CrO3 [Ama2], neutral missing O atom (VO) (site 3 of 3), 32-atom cell; rVV10; net spin magnetization integrated over the cell: 2 μ_B; maximum site-projected spin moment: 0.476 μ_B
InGaS2 [P-6m2], neutral missing In atom (VIn), 32-atom cell; LDA (remark: doubtful); net spin magnetization integrated over the cell: 0.000 μ_B; maximum site-projected spin moment: 0.000 μ_B
Li4SrSe2I2 [P4/mmm], neutral I vacancy (4-fold site), 36-atom cell; revPBE+D3(BJ); net spin magnetization integrated over the cell: 1 μ_B; maximum site-projected spin moment: 0.026 μ_B
PbFCl-type BaFBr, neutral Br self-interstitial (Br_{i}), 24-atom cell; r2SCAN+rVV10 (remark: doubtful); net spin magnetization integrated over the cell: 0.333 μ_B; maximum site-projected spin moment: 0.120 μ_B